Calculated properties

Cu4MgGe2 (R-3m, No. 166) by r2SCAN -> Drude plasma frequency 6.04 eV, rms electron group velocity at E_F 8.11 ×10⁵ m/s, bulk resistivity × electron mean free path 11.5 ×10⁻¹⁶ Ω m², smallest principal plasma frequency 4.26 eV, plasma frequency along the direction where it is highest 6.76 eV, resistivity scaling figure of merit ρλ for the best axis 9.54 ×10⁻¹⁶ Ω m²
CeCl3·7H2O (P-1) by r²SCAN+rVV10 -> 5d orbital population per Ce atom (occupied states) 1.1, Ce 5d-band center vs. VBM (occupied states) -5.96 eV, 4f orbital population per Ce atom (occupied states) 1.2, Ce 4f-band center vs. VBM (occupied states) -0.25 eV, 2p orbital population per O atom (occupied states) 4.9, O 2p-band center vs. VBM (occupied states) -6.73 eV
Tl3K5O (Cmcm, No. 63) by r2SCAN -> m_e* (DOS) 0.82 mₑ, conduction-band effective DOS at 300 K 1.8e+19 cm⁻³, energy separation between the two lowest conduction bands 0.26 eV, effective mass (holes) 0.70 mₑ, m_h* (DOS) 3.5 mₑ, 300 K effective density of valence-band states N_V 1.7e+20 cm⁻³
Co2U (Fd-3m, No. 227) by r2SCAN -> D(E_F) with spin-orbit interaction 0.91 per eV per atom